## YAl3N4 (yttrium aluminum nitride) [#8], Al-site Pt, ordered alloy, Wyckoff position 2a, coordinated by 4 N at an average distance of 1.95 Å
HSE06 hybrid DFT results
nearest-neighbour Pt–N distance, charge state +3: 1.81 Å
Pt displacement from the ideal lattice site, charge state +3: 0.60 Å
nearest-neighbour Pt–N distance, charge state +2: 1.91 Å
Pt displacement from the ideal lattice site, charge state +2: 0.76 Å
nearest-neighbour Pt–N distance, charge state +1: 1.91 Å
Pt displacement from the ideal lattice site, charge state +1: 0.12 Å

## Si2CN4 [#41], Si-site Pt
DD-RSH-CAM results
nearest-neighbour Pt–N distance, charge state +2: 1.86 Å
Pt displacement from the ideal lattice site, charge state +2: 0.28 Å
nearest-neighbour Pt–N distance, charge state +1: 1.91 Å
Pt displacement from the ideal lattice site, charge state +1: 0.36 Å
nearest-neighbour Pt–N distance, charge state 0: 1.96 Å
Pt displacement from the ideal lattice site, charge state 0: 0.41 Å